r2SCAN+rVV10 gives the etch step *GaCl2 + HCl(g) → *GaCl2-Cl + H (on 1 O), where Cl is shared with Ga (HCl splitting its H-Cl bond; once the site has reacted with 2 HCl) on uncovered (010) surface of beta-phase Ga₂O₃ (computational cell spanning 1.37 nm² in the surface plane) (remark: the surface is metastable, as it has a lower form) a calculated E_gap (thin slab, incl. surface states, before reaction) of 1.90 eV.
PBEsol (partly with r2SCAN force constants) + T-matrix predicts that a substitutional beryllium impurity at the gallium site in rhombohedral ZnInGaO₄ [R3m] (modeled as ordered, charge state q = +1) (remark: not checked against measurements; the defect's scattering is probably a little low; a charged defect's resonance can depend on the cell's size; the real, disordered material conducts heat much less well) has a first (lowest) phonon-scattering resonance frequency, from phase shifts, whether sharp or broad of 2.1 THz.
r2SCAN+rVV10 gives a bilayer of GaSe-type GaInS2 (S-In-Ga-S from the bottom) on HfSe2 in AbC BaaB stacking (site letters run upward, cations lowercase and anions uppercase, layers constrained to equal in-plane lattice constants) (remark: not checked against measurements) an Ev(Γ) vs. top-surface vacuum level of -5.518 eV, a wavefunction weight on layer 1 from the bottom at the valence band edge Ev of 100 %, a wavefunction weight on layer 2 from the bottom at the valence band edge Ev of 0.00 %, a M-valley conduction band edge Ec relative to the vacuum level on the upper side of -4.673 eV, a layer-resolved CBM weight (layer 1, numbered bottom to top) of 99 % and a layer-resolved CBM weight (layer 2, numbered bottom to top) of 1 %.
PBEsol ΔSCF on r2SCAN geometries predicts that Be on B's site in h-BN [P63/mmc] (at the measured lattice, charge -1, atom: B with 3 N at 1.40 to 1.47 Å, 2.5 Å from the defect) (remark: such values missed their lab check, which had only other elements) has a B 1s core-level shift relative to the perfect crystal of -1.36 eV.